Simulation summary

compound	system	theory	remark	normalized out-of-plane polarization P/P_bulk in the middle of the film [%]
shorted capacitor of wurtzite Al0.67Sc0.33N (0001) on Pt(111) and under Ti(0001)	8 cation planes thick, ordered alloy with zigzag chains of the rarer cation, fcc Pt and hcp Ti strained to fit the film, single domain, polarized toward the top interface	r2SCAN+rVV10	not checked against measurements; an electrode reconstructed; an interface reacted	94
a shorted capacitor of wurtzite AlN (0001) between Ru(0001) electrodes	8 cation planes thick, hcp Ru strained to fit the film, abrupt single-domain model, with 1/3 N added for each outermost cation at its top interface, polarized away from the top interface	r2SCAN+rVV10	not checked against measurements	101